First-principles data

SrCd2Sb2 (space group P-3m1, no. 164), (0001)-oriented surface, Cd termination above Sb
functional: r2SCAN+rVV10
average surface stress (f_xx + f_yy)/2 (positive in tension): 0.0 N/m

L12 Mg3In (space group Pm-3m, no. 221), (110)-oriented surface, a half layer of Mg termination above MgIn
functional: DFT (r2SCAN)
average surface stress (f_xx + f_yy)/2 (positive in tension): 0.7 N/m

ZnC4N2S4O8F12 (space group P21/c), (10-1) surface, ending in F (out of OF) over F (out of NF), C, F, O, SF, O, N (out of NF), CF, O (out of OF), F, O, S, Zn, S, O, F, OF, CF, NF, C, O, F, SF, O, O, SF, F, O, C, NF, CF, OF and F
functional: r2SCAN+rVV10
average surface stress (f_xx + f_yy)/2 (positive in tension): -0.1 N/m

Hf2GaSb3 (space group P-4m2, no. 115), (001)-oriented surface, Sb termination above Hf
functional: DFT (r2SCAN)
average surface stress (f_xx + f_yy)/2 (positive in tension): 0.1 N/m

CoC4N2H4Cl2 (space group Cmmm, no. 65), (021)-oriented surface, 2 H termination above C2Cl
functional: r2SCAN+rVV10
average surface stress (f_xx + f_yy)/2 (positive in tension): 0.2 N/m

ordered Hf0.2Zr0.8N (space group I4/m, no. 87), (110)-oriented surface, ZrN termination above ZrN and HfN
functional: DFT (r2SCAN)
average surface stress (f_xx + f_yy)/2 (positive in tension): 1.6 N/m

La5Tl3 (space group I4/mcm, no. 140), (100)-oriented surface, La termination above Tl
functional: DFT (r2SCAN)
average surface stress (f_xx + f_yy)/2 (positive in tension): -0.2 N/m

AuSn (space group Pnma), (210) surface, ending in AuSn over AuSn
functional: DFT (r2SCAN)
average surface stress (f_xx + f_yy)/2 (positive in tension): 1.2 N/m

Cu2ZnSnS4 (copper zinc tin sulfide) (space group Pmn2_1, no. 31), (110)-oriented surface, S termination above Zn
functional: DFT (r2SCAN)
average surface stress (f_xx + f_yy)/2 (positive in tension): -0.2 N/m

PuCoAl (space group Amm2), (011) surface, ending in Pu over Co, Al and PuCoAl
functional: DFT (r2SCAN)
average surface stress (f_xx + f_yy)/2 (positive in tension): 1.0 N/m

LaScCu2Si2 (space group P-3m1, no. 164), (10-10)-oriented surface, CuSi termination above LaSc
functional: DFT (r2SCAN)
average surface stress (f_xx + f_yy)/2 (positive in tension): 0.5 N/m

Na2Pd3O4 (space group Immm, no. 71), (001)-oriented surface, Na termination above 2 O
functional: DFT (r2SCAN)
remark: The ionisation energy lies outside the usual range, so it may be wrong
average surface stress (f_xx + f_yy)/2 (positive in tension): 0.0 N/m